Computed values

r²SCAN on HSE06 geometries gives a substitutional rhenium impurity (Re_C) in diamond (carbon) (charge +1, spin 1, about Td symmetry, nucleus: C with 4 C at 1.53 to 1.55 Å, 4.38 Å from the atom with the most spin, mean of 12 alike) (remark: in a test radical the isotropic part was over 25% off the all-electron value) an isotropic ¹³C hyperfine coupling constant of 0.39 MHz and a dipolar ¹³C hyperfine coupling constant T (A∥ = a_iso + 2T) of 0.22 MHz.
r²SCAN on HSE06 geometries gives rhenium substituting for silicon (Re_Si) in 4H-carborundum (4H polytype, charge +1, spin 1, on the quasi-cubic site of Si, about C3v symmetry, nucleus: C with 3 Si at 1.89 to 1.91 Å and 1 Re at 1.97 Å, 1.97 Å from the atom with the most spin, mean of 3 alike) (remark: in a test radical the isotropic part was over 25% off the all-electron value) an isotropic ¹³C hyperfine coupling constant of -8.85 MHz and a dipolar ¹³C hyperfine coupling constant T (A∥ = a_iso + 2T) of -0.96 MHz.